r²SCAN gives BaAu2P2 [I4/mmm] a lowest optical phonon at the zone centre (negative if imaginary) of -92.41 cm⁻¹.

HSE06 gives HfZrSiGeO8 [I-4m2] a theoretical band gap of 6.65 eV.

rVV10 gives ZrTe2 [R-3m] (remark: without LO-TO splitting) a highest zone-center phonon of 200 cm⁻¹.

PBEsol gives lanthanum aluminum gallium nitride (LaAl2GaN4) [Pmm2] a formation energy of -1.01 eV per atom.

r2SCAN+rVV10 gives Y2MnRe3Al4C2 [Fmmm] (on the lattice of Y2MnFe3Al4C2) a magnetic moment of 0.14 μB per atom.

r²SCAN predicts that Rb2SeCl4IBr [I4mm] has an electron effective mass of 0.46 electron masses.

PET-OMAD-S (machine-learned potential) gives calcium lanthanum silicide (CaLaSi2) [Cmcm] a formation energy of -0.69 eV per atom.

PBEsol gives magnesium selenide (MgSe) [R3m] (-0.8% uniaxial strain along [1-100]) (remark: without LO-TO splitting) a highest zone-center phonon of 309 cm⁻¹.

r²SCAN gives CuAu-ordered GaAlN2 (at 5 GPa) a volume of 10.7 Å³ per atom.

r²SCAN gives MgBeSn2P2As2 [P1] a theoretical band gap of 1.14 eV.

PET-OMat-S (machine-learned potential) predicts that Mg3BN3 [P63/mmc] (+1.6% biaxial strain in the (10-10) plane) has an energy relative to the unstrained cell of 3.535 meV/atom and a mean in-plane stress, positive in tension of 2.730 GPa.

PET-OMat-S (machine-learned potential) gives calcium hafnium sulfide (Ca2HfS4) [I4/mmm] a lowest optical phonon at the zone centre (negative if imaginary) of -103.8 cm⁻¹.